Computed values

Calculations on a Zn atom (neighbours O at 1.86, 1.87, 1.94 and 2.34 Å; nearest metal In at 3.03 Å) in amorphous InGaZnO₄ generated with a cooling rate of 270 K/ps (no defects, quench #8) with LAK ΔSCF on r²SCAN geometries (remark: not checked against measurements; a learned potential made the glass) yield a Zn 2p XPS binding energy shift vs. the mean over Zn atoms in the defect-free film of -0.16 eV.